DFT results

Compound	Case	Theory	Remark	Ground-state Bader charge of Te [e]	Δq_Bader(Te) relative to the pristine bulk [e]
sphalerite-type CdTe	nearest-neighbor Vac_Te–In_Cd pair, charge -1, atom: Te with 3 Cd at 2.80 to 2.83 Å and 1 In at 3.10 Å, 3.1 Å from the defect	r2SCAN meta-GGA	the vacancy's electrons may be shared out unevenly	-0.63	-0.03